Compound & Space group & Case & Functional & Result \\
\hline
SrHfZn6Ge3 & P-6 & +1.6% biaxial strain in the (0001) plane, other dimensions held & PBEsol & density of states within about 0.4 eV of the Fermi level 0.283 states/eV per atom; energy relative to the unstrained cell 5.260 meV/atom; mean in-plane stress, positive in tension 2.908 GPa \\
ordered W$_{0.5}$Mo$_{0.5}$Te$_{2}$ & No. 11 & -2.4% uniaxial strain along [010] & PBE+D3(BJ) & density of states within about 0.4 eV of the Fermi level 0.347 states/eV per atom; energy relative to the unstrained cell 4.452 meV/atom; uniaxial stress, positive in tension -2.038 GPa \\